ωB97X-D3(BJ) predicts that the gas-phase protolysis HfCl4 + CH3CH(CH3)OH → Hf(CH3CH(CH3)O)Cl3 + HCl has a reaction entropy at 298 K and 1 bar of -1.6 J/(mol K) and a zero-point contribution to the reaction enthalpy of -11.4 kJ/mol. r2SCAN+rVV10 gives the reaction O-H* + SiHMe(OEt)2 → O-SiHMe(OEt)* + EtOH (first ligand exchange) on hydroxylated α-Al₂O₃(0001) with 15.3 bridging OH per nm² (computational cell spanning 1.37 nm^2) a length of the new Si-O bond in the product of 1.62 Å. r2SCAN on r2SCAN+rVV10 geometries gives an Al atom (bonded to H and 2 C, and to O of the surface) of intact adsorbed AlHMe2 on amorphous HfO2 with 6.7 OH per nm² (coverage 0.84 per nm²) (remark: one small patch, and a learned potential made the glass) a Bader charge of Al (ground state) of 2.32 e, a Bader charge of Al (with the core hole, counting its charge) of 2.42 e and an adsorbate's gain of Bader electrons with the core hole (which overstates the charge transfer) of 0.25. HSE06 on r2SCAN geometries gives an O atom (bonded to 4 In; 2.75 Å from the defect) at an O vacancy holding one H (charge -1; as H on metal; the missing O was bonded to 4 In; nearest metals In at 1.7 Å, In at 2.4 Å, In at 2.5 Å, In at 2.5 Å and Zn at 2.8 Å) in amorphous In-Zn oxide (In:Zn = 2:1) (remark: such values missed their lab check; a learned potential made the glass; it may ionize in a larger cell; metals trap two of the electrons, and in HSE06 such forms are almost never as stable as charge +1; includes a lasting rearrangement of the glass) a quadrupole coupling C_Q of ¹⁷O of 2.70 MHz. r2SCAN+rVV10 gives the reaction Ge-Ge + H2 → Ge-H + H-Ge of one molecule with one Ge-Ge bond in amorphous GeSe (at one 2.52 Å bond picked as typical, with the attacked Ge bonded to 4 Ge, and the leaving Ge to 2 Se and 2 Ge at angles of 85°, 114° and 120° to the bond, at the transition state) (remark: a learned potential made the glass; other bonds change too; the highest of 3 saddles) an imaginary wavenumber with the rest of the glass held still of 30 cm-1, a distance from the attacked Ge to the leaving Ge of 2.63 Å, a distance from the attacked Ge to the molecule's attacking H of 2.52 Å, a distance from the molecule's attacking H to the transferred H of 0.82 Å and a distance from the leaving Ge to the transferred H of 2.79 Å. r2SCAN+rVV10//rev-vdW-DF2 gives the reaction Ru(cymene)(chd)* → Ru(chd)* + cymene* on Ru(10-15) precovered with 5.9 NH per nm² (1.69 nm² cell, chd: 1,3-cyclohexadiene, cymene: p-cymene) (remark: the same calculation in rev-vdW-DF2 missed its lab check on clean surfaces' barriers; the barrier may be far too high, as the path may not begin at the reactant's lowest pose; the layer rearranges into a higher form than its reference, and a lower one may exist; the search may have missed a lower arrangement of the layer) an energy of the transition state relative to the gas-phase reactant of -1.68 eV. r2SCAN gives an O atom (bonded to 2 In and 2 Zn; 3.67 Å from the defect) at an O vacancy holding one H (charge -1; as H on metal; the missing O was bonded to 2 In and 2 Zn; nearest metals Zn at 1.8 Å, In at 1.9 Å, In at 1.9 Å, Zn at 2.5 Å and Zn at 3.1 Å) in amorphous In-Ga-Zn oxide (In:Ga:Zn = 5:1:6) (remark: such values missed their lab check; a learned potential made the glass; the structure isn't a minimum in HSE06; metals trap two of the electrons, and in HSE06 such forms are almost never as stable as charge +1) a quadrupole coupling C_Q of ¹⁷O of 2.97 MHz and a field-gradient asymmetry η of 0.71. HSE06-D3//r2SCAN+rVV10 gives B₂H₆ adsorption on GaN(0001) covered by OH on 0.75 and H₂O on 0.25 of the top Ga atoms (coverage 0.95 per nm², reacted: split into B2OH6 (with OH from the surface, unbound) and H (on Ga), 1 B-H bond opened) (remark: not checked against measurements; the slab has an unscreened polarization field; the surface is metastable, as it has a lower form; other products may be lower) a reactive adsorption energy from the gas (negative if exothermic) of -0.89 eV. rev-vdW-DF2 with spin-orbit coupling gives a bilayer of MoSSe (S-Mo-Se from the bottom) on MoSSe (Se-Mo-S from the bottom) in AbA BcB stacking (at +4% biaxial strain, sites lettered from the bottom, anions in capitals) (remark: not checked against measurements) a valence band maximum relative to the vacuum above (at Γ) of -4.743 eV, a share of the valence band maximum on layer 1 from the bottom of 46 %, a share of the valence band maximum on layer 2 from the bottom of 54 %, a conduction band minimum relative to the vacuum above (at K) of -4.527 eV, a share of the conduction band minimum on layer 1 from the bottom of 100 % and a share of the conduction band minimum on layer 2 from the bottom of 0.00 %. HSE06 band edges on the r2SCAN+rVV10 line-up predicts that (111)-oriented polar orthorhombic HfO₂ (space group Pca2_1) between short-circuited (0001)-oriented ruthenium electrodes (film thickness: 8 cation planes, electrodes: hcp Ru strained to the film, interfaces: abrupt, single domain, P reference: cubic fluorite) (remark: this method missed its lab check) has an electron barrier (interface that the polarization points away from) of 2.53 eV, an electron barrier (interface that the polarization points toward) of 2.76 eV, a hole barrier (interface that the polarization points away from) of 3.59 eV and a hole barrier (interface that the polarization points toward) of 3.35 eV. HSE06 predicts that V_O–H complex near the a-HfO₂/a-SiO₂ interface (at a depth of 2.0 Å in amorphous HfO₂ from interface 1) (remark: one site in one model; includes a wider rearrangement of the stack; not checked against measurements) has a binding energy (positive if bound) relative to a free H atom (charge -1 before and after) of 2.75 eV, a binding energy (positive if bound) relative to a free H atom (charge -2 before and after) of 2.55 eV and a binding energy (positive if bound) relative to a free H atom (Fermi level at the CBM of amorphous HfO2) of 3.25 eV. ωB97M-V/C-PCM//B3LYP-D4 gives the aqueous oxidation of the Si-Si bond of Si(OH)3-Si(OH)3 (a cluster model of silicon) by H2O2 (3 further explicit waters, etchant at 1 mol/L, multistep oxidation) (remark: this method missed its lab check) a Gibbs energy of the reactant complex relative to the separated reactants (25 °C) of 8.0 kJ/mol, a Gibbs energy of the intermediate relative to the separated reactants (adduct, 25 °C) of 80.1 kJ/mol, a Gibbs energy of the second transition state relative to the separated reactants (Si-O forms, Si-Si breaks, O-O breaks and 2 H transfers, 25 °C) of 88.3 kJ/mol and a Gibbs energy of the product complex relative to the separated reactants (25 °C) of -592.6 kJ/mol. r2SCAN gives one additional C atom incorporated in an amorphous Ti₃₅Al₁₅N₅₀ matrix (in one cell, at the most stable site, with nearby atoms Ti 1.95, Al 1.97, Ti 2.08, Ti 2.22, Ti 2.32, Ti 2.48 Å away) (remark: a learned potential made the glass) a Bader charge of C of -2.12 e, a rough partial volume of C of 4.6 Å³, a change in the cell's magnetic moment on adding C of 0.75 μB and a largest displacement of a host atom (one of Ti) of 1.22 Å. DD-r2SCAN gives a H–vacancy defect pair (Hᵢ–v_{As}) in zinc blende gallium arsenide (total magnetic moment 1 μB for q = -1 and 0 μB for q = -2) (remark: one charge is never the lowest (negative U); the same atoms are lower as another defect; one vibration describes it poorly; such values missed their lab check) an effective phonon energy (charge -1, along the -1/-2 configuration coordinate) of 10 meV, a Huang Rhys factor (charge -2, from the geometry of charge -1) of 61 and an effective phonon energy (charge -2, along the -1/-2 configuration coordinate) of 12 meV. r2SCAN-D4//ωB97X-D3(BJ) predicts that the reactant complex of the gas-phase reaction Ru(cyclo[CHCHCHCHN])(EtCp) + Si(NH2)4 → Ru(cyclo[CHCHCHCHN])(NH2) + Si(NH2)3(cyclo[C(CH2CH3)CHCHCHCH]) (singlet; second reactant: a molecular model of an amino group; surface modeled: silicon nitride) (remark: not checked against measurements) has an enthalpy at 298 K relative to the separated reactants of -25.4 kJ/mol. r2SCAN gives a H interstitial defect (Hᵢ) in titanium silicon carbide (Ti₃SiC₂) (No. 194) (lowest-energy site, H coordinated by 2 Ti and 3 Si) a Bader charge of H of -0.57 e and a Bader volume of H of 5.4 Å³.